O-site vacancy in the amorphous phase of SnO2, site-averaged, N = 3, O-site neighbors: 2 Sn by HSE06 (remark: a learned potential made the glass; not checked against measurements; the RPA puts such levels lower in energy; some of its traps are shallow in r2SCAN, and may ionise in a larger cell; at some sites another trap is over 1 eV lower) -> E_c − ε(2+/0) -0.17 eV, trap depth below E_C of the (+2/0) level, after any downhill migration hop in each charge state -0.26 eV
3R-MoS2 in R3m, point defect Ru_{i} by DD-RSH-CAM (remark: a lower state may be missing; less sure for a partly filled d or f shell; a charge may not be stable; this method missed its lab check) -> E_c − ε(-/2-) 0.16 eV
interstitial O in amorphous In-Ga oxide (In:Ga = 3:1), at a site where it rests at charge 0 as a peroxide ion, with O bonded to Ga at 2.07 Å, In at 2.25 Å, In at 2.61 Å, and O bonded to In at 2.05 Å, In at 2.19 Å by DD-PBE0 (remark: a learned potential made the glass; not checked against measurements, and a related check on crystals missed; a single hole may be bound too weakly; one site in one model; a lower form of another sort isn't counted) -> E_c − ε(0/-) 0.67 eV, ε(0/-) − E_v 2.33 eV
1T-HfS2 in P-3m1, point defect Ta_{i} by HSE06 (remark: a lower state may be missing; spin-orbit coupling matters here, and is left out; a less sure level; may be too deep; less sure for a partly filled d or f shell; this method missed its lab check) -> E_c − ε(+/0) 0.09 eV
one Cl atom replacing one O atom in amorphous In-Ga-Zn oxide (In:Ga:Zn atomic ratio 1:3:2), O site with d(O–Ga) = 1.82 Å and d(O–Zn) = 1.99, 2.00, 2.02 Å in the defect-free cell by HSE06 (relaxed in HSE06) (remark: a learned potential made the glass; not checked against measurements; one site in one model; one of its charges may have a lower form; includes a lasting rearrangement of the glass) -> E_c − ε(+/-) -0.25 eV
one N atom replacing one O atom in amorphous Ga-Zn oxide (Ga:Zn atomic ratio 1:2), O site, first coordination shell in the undefected structure: 2 Ga (1.86, 1.88 Å) + 1 Zn (1.96 Å) by HSE06 (remark: a learned potential made the glass; not checked against measurements, and a related check on crystals missed; the RPA puts such levels lower in energy; one site in one model) -> E_c − ε(+/-) 1.41 eV
O_i defect in amorphous In-Ga-Zn oxide, cation ratio In:Ga:Zn = 10:1:1, where at net charge 0 the defect is a peroxide dumbbell, its two O ends bound to In at 2.17/2.21 Å and 2.16/2.24 Å respectively by HSE06 (relaxed in HSE06) (remark: a learned potential made the glass; not checked against measurements, and a related check on crystals missed; one site in one model; includes a lasting rearrangement of the glass) -> E_c − ε(0/-) -0.31 eV, ε(0/2-) − E_v 1.84 eV, ε(0/-) − E_v 2.41 eV
one F atom replacing one O atom in amorphous Ga-Zn oxide (Ga:Zn atomic ratio 1:1), at an O position whose bonds measured 1.92 and 1.96 Å to Ga and 2.00 and 2.21 Å to Zn before the defect was created by r²SCAN (remark: a learned potential made the glass; not checked against measurements; one site in one model) -> E_c − ε(+/-) -0.53 eV
ferroelectric LiNbO3 in R3c, point defect Ru_{i} by HSE06 (remark: a lower state may be missing; less sure for a partly filled d or f shell; the host's gap is unsure; the guest may have taken a host atom's site; this method missed its lab check) -> E_c − ε(2+/+) 0.78 eV, E_c − ε(+/0) 0.51 eV
B-Nb2O5, point defect Zn_{i} by DD-RSH-CAM (remark: a lower state may be missing; this method missed its lab check) -> E_c − ε(2+/+) 0.56 eV
one F atom replacing one O atom in amorphous In-Ga-Zn oxide (In:Ga:Zn atomic ratio 3:1:1), O site, first-shell In at 2.12, 2.24, 2.34 and 2.37 Å in the undefected cell by DD-PBE0 (remark: a learned potential made the glass; not checked against measurements; one site in one model; one of its charges may have a lower form; the ion has left its site, so it's more like an interstitial near a neutral vacancy; includes a lasting rearrangement of the glass) -> E_c − ε(+/-) -0.80 eV
oxygen interstitial (O_i) in amorphous InGaZnO4, site hosting a peroxide anion at net defect charge 0, cation–O distances 1.88 Å (Ga) and 2.07 Å (Zn) for one atom, 2.00 and 2.22 Å (both Zn) for the other by HSE06 (remark: a learned potential made the glass; not checked against measurements, and a related check on crystals missed; a single hole may be bound too weakly; one site in one model; includes a lasting rearrangement of the glass; a lower form of another sort isn't counted) -> E_c − ε(0/-) 0.86 eV, ε(0/-) − E_v 1.72 eV
an O vacancy in amorphous In2O3 (in cells of 150 atoms), mean over sites by HISS (remark: a learned potential made the glass; not checked against measurements; only 11 of 24 sites gave a value; leaves out sites that trap nothing, so probably too deep for the whole film; some of its traps are shallow in r2SCAN, and may ionise in a larger cell) -> (+2/0) level depth below E_C, both charge states fixed at one site -0.45 eV
one Cl atom replacing one O atom in amorphous In-Ga-Zn oxide (In:Ga:Zn atomic ratio 1:4:1), mean of the values at the individual sites by r²SCAN (remark: a learned potential made the glass; not checked against measurements; some of its traps are shallow in r2SCAN, and may ionise in a larger cell) -> E_c − ε(+/-) -0.65 eV
self-trapped holes (a peroxide at charge +2) in amorphous In-Zn oxide (In:Zn = 5:1), localized within a few Å of a VBM O site, initial d(O–In) = 2.16, 2.16, 2.25, 2.49 Å by HISS (remark: a learned potential made the glass; not checked against measurements, and a related check on crystals missed; a single hole may be bound too weakly; one site in one model) -> E_c − ε(2+/+) 1.29 eV, E_c − ε(+/0) 1.79 eV, ε(2+/+) − E_v 1.62 eV, ε(+/0) − E_v 1.13 eV
one Cl atom replacing one O atom in amorphous Ga-Zn oxide (Ga:Zn atomic ratio 1:5), O site, first-shell Zn at 1.82, 2.05, 2.12 and 2.18 Å in the undefected cell by r²SCAN (remark: a learned potential made the glass; not checked against measurements; one site in one model; one of its charges may have a lower form; includes a lasting rearrangement of the glass; in a larger cell the conduction band may take its electrons) -> E_c − ε(+/-) -0.89 eV
O vacancy in amorphous Sn–Zn–O with a cation ratio Sn:Zn of 2:1, mean of the values at the individual sites by DD-PBE0 (remark: a learned potential made the glass; not checked against measurements; some of its traps are shallow in r2SCAN, and may ionise in a larger cell) -> E_c − ε(2+/0) -0.09 eV, trap depth below E_C of the (+2/0) level, after any downhill migration hop in each charge state -0.27 eV, (+2/0) level depth below E_C, both charge states fixed at one site 0.20 eV
Cs adatom on free-standing monolayer h-BN by r2SCAN+rVV10 with spin–orbit coupling (remark: the electrons may not be bound; the conduction band edge is a weakly bound state; such values missed their lab check) -> E_c − ε(+/0) 2.14 eV
O interstitial in an amorphous In-Ga mixed oxide (In:Ga = 1:1 by moles of metal), where, in charge state 0, a peroxide bond joins an O lying 2.00 Å from Ga and 2.16 Å from In to an O lying 2.22, 2.34 and 2.53 Å from three In atoms by HSE06 (remark: a learned potential made the glass; not checked against measurements, and a related check on crystals missed; the RPA puts such levels lower in energy; one site in one model; includes a lasting rearrangement of the glass) -> E_c − ε(0/2-) 1.22 eV
H interstitial in an amorphous Sn-Zn mixed oxide (Sn:Zn = 1:1 by moles of metal), structure 4, 155 atoms per cell by HSE06 (relaxed in HSE06) (remark: a learned potential made the glass; not checked against measurements; the RPA puts such levels lower in energy) -> depth of the (+1/-1) level below the conduction band edge with each charge state at its most stable site and only the hydride counted at -1 -1.04 eV, E_C − ε(+1/-1) with each charge state at its lowest-energy site -0.46 eV
ferroelectric LiTaO3, point defect Zn_{Li} by DD-RSH-CAM (remark: this method missed its lab check) -> E_c − ε(+/0) 0.37 eV
O_i defect in amorphous In-Ga-Zn oxide, cation ratio In:Ga:Zn = 4:2:3, at a site where it rests at charge 0 as a peroxide ion, with O bonded to In at 2.14 Å, In at 2.25 Å, In at 2.34 Å, and O bonded to In at 2.15 Å by HISS (remark: a learned potential made the glass; not checked against measurements, and a related check on crystals missed; one site in one model; includes a lasting rearrangement of the glass) -> E_c − ε(0/2-) 1.08 eV, ε(0/2-) − E_v 2.07 eV
interstitial O in amorphous In-Ga-Zn oxide (In:Ga:Zn = 2:1:3), at a site where it rests at charge 0 as a peroxide ion, with O bonded to Zn at 1.98 Å, Zn at 2.06 Å, Zn at 2.07 Å, and O bonded to Zn at 1.92 Å, In at 2.20 Å by HSE06 (remark: a learned potential made the glass; not checked against measurements, and a related check on crystals missed; the RPA puts such levels lower in energy; one site in one model) -> E_c − ε(0/2-) 0.80 eV
F on O's site in amorphous In-Ga-Zn oxide (In:Ga:Zn = 1:3:6), at an O site originally bonded to Ga at 1.93 Å, Zn at 1.96 Å, Zn at 1.99 Å, Zn at 2.05 Å by HSE06 (relaxed in HSE06) (remark: a learned potential made the glass; not checked against measurements; one site in one model; one of its charges may have a lower form; includes a lasting rearrangement of the glass) -> E_c − ε(+/-) -1.05 eV